According to DFT (r2SCAN), YRhP (No. 194) has a ΔH_f of -1.37 eV per atom.
According to DFT (r2SCAN), RbTaTe3 (No. 20) has a ΔH_f of -0.72 eV per atom.
According to DFT (r2SCAN), Li5Mn3O8 (No. 1) has a ΔH_f of -2.22 eV per atom.
At the hybrid DFT (HSE06) level, Lu3CN (No. 156) shows a ΔH_f of -0.95 eV per atom.